| crystal | case | functional | remark | result |
|---|---|---|---|---|
| Si0.5Ge0.5(100)-(2×1), with one H on each dimer atom, then modified (H replaced by F: 1.6 per nm²) | recoil ejection of SiF from the surface, outward momentum normal to the surface imparted to the entire SiF moiety, attached via 3 Si–Ge bonds with its Si lying 1.53 Å beneath the topmost atom, 1.22 nm² simulation cell, 0 K | PBEsol on r2SCAN geometries | not checked against measurements | energy to remove a neutral SiF fragment to infinity without any relaxation 5.81 eV |
| the gas-phase silylation Ir(CH2CHCHCH2)Cp + SiH4 → Ir(CH2CHCHCH2)(SiH3) + CpH | - | PBE0-D3(BJ)//ωB97X-D3(BJ) | not checked against measurements | singlet TS enthalpy at 298 K with respect to the isolated reactants (step 2 of 2) 92.4 kJ mol⁻¹ |
| hydroxylated α-cristobalite SiO₂(101) (single silanols, 4.9 OH/nm²) | C atom (in C16H41N4Nb; bonded to 3 H and C; one of 9 alike) of reacted Nb(NtBu)(NEt2)3 (turned into C16H41N4Nb (with H2 from the slab, on O)), areal coverage of 0.61 per square nanometer | HSE06 ΔSCF on r2SCAN+rVV10 geometries | its lab check passed, but had no case like this; other products may be lower | C 1s core-electron binding energy (CEBE) from the adsorbate-free substrate's vacuum level on a scale anchored to one measured line 290.66 eV |
| gas-phase dissociation FeCpCl(CO)2 → FeCpCl(CO) + CO | - | r2SCAN-D4//ωB97X-D3(BJ) | not checked against measurements; a ground state's spin is unsure | bond dissociation energy (BDE) at 0 K 1.47 eV |
| melt-quenched amorphous InGaZnO₄ (quench rate 270 K/ps) | O atom (bonded to 1 In and 2 Ga; 3.05 Å from the defect) at an O vacancy holding one H (charge +1; as H on metal; the missing O was bonded to 1 In, 1 Ga and 2 Zn; nearest metals Zn at 1.6 Å, In at 2.2 Å, Zn at 2.6 Å, Ga at 3.1 Å and In at 3.4 Å) | HSE06 on r2SCAN geometries | such values missed their lab check; a learned potential made the glass; includes a lasting rearrangement of the glass | ¹⁷O QCC (C_Q) 5.01 MHz |
| surface reaction CH₂CO_ads → CHCO_ads + H_ads on single-crystal Ru(101̄5) | - | harmonic transition-state theory on r2SCAN+rVV10//rev-vdW-DF2 | the same calculation in rev-vdW-DF2 missed its lab check on barriers | log10 of the forward rate constant in s⁻¹ at 200 °C 9.8; log10 of the forward rate constant in s⁻¹ at 300 °C 10.4; log10 of the forward rate constant in s⁻¹ at 400 °C 10.8; log10(k_rev/s⁻¹) at 300 °C, per site at unit coverages 5.1; common logarithm of the reaction probability per molecule striking the surface from the gas at 300 °C 0.0 |
| vacancy on the Cu sublattice at the Al/Cu-terminated (100) facet of CuAl (C2/m) | ideally cut slab, termination of lowest surface energy, bulk cell with β = 125° | PBEsol + transition-state theory with r2SCAN vibrations | the same calculation in r2SCAN missed its lab check on pure metals' adatoms; this ideal face wouldn't be stable in equilibrium | lg D_defect (D in cm²/s, 300 °C, along [01̄0]) -10.1 |
| Si | vanadium interstitial defect, charge +1, spin 2, about D2d symmetry, nucleus: Si with 4 Si at 2.35 to 2.42 Å and 1 V at 2.75 Å, 2.75 Å from the atom with the most spin, mean of 2 alike | PBEsol on HSE06 geometries | the ground state is unsure; not a gapped ground state in this method; the isotropic part lacks core polarization | ²⁹Si isotropic hf coupling (A_xx + A_yy + A_zz)/3 0.72 MHz; anisotropic HF interaction constant b for ²⁹Si (defined by A∥ = a + 2b) -2.32 MHz |
| Li + Zr system (two neutral atoms in free space) | stationary Li atom bombarded by Zr at the stated lab energy, classical treatment, repulsive wall only, lowest state found | scalar-relativistic r2SCAN | not checked against measurements | S_n at 1414 eV 381 eV Å²; S_n at 4243 eV 576 eV Å²; S_n at 14145 eV 806 eV Å²; S_n at 42434 eV 889 eV Å² |
| MoSi₂(101̄1) surface reaction CH₂OH* → CHOH* + H* (hexagonal crystal structure, Si-terminated slab) | - | harmonic transition-state theory on rev-vdW-DF2 | this method missed its lab check on barriers | log10(k_rev/s⁻¹) at 300 °C, per site at unit coverages 5.8 |
| isolated slab with 5 metal-atom layers built from bulk P21/c HfO₂ in the (1̄11) orientation | surface excess of 4 O per 44 Å² on each side, as peroxo species | r2SCAN+rVV10 | not checked against measurements | mean bond length of peroxide O bound to 2 cations (at the surface) 2.15 Å; mean Bader charge of peroxide O bound to 2 cations (at the surface) -0.65 e; mean bond length of peroxide O bound to 3 cations (at the surface) 2.21 Å; mean Bader charge of peroxide O bound to 3 cations (at the surface) -0.73 e |
| C2 adsorbed on Si-terminated C49-TiSi2(021) (axes a < c < b) | - | r2SCAN+rVV10//rev-vdW-DF2 | the same calculation in rev-vdW-DF2 missed its lab check | formation energy (reference species: CH₄(g), H₂(g)) 3.73 eV |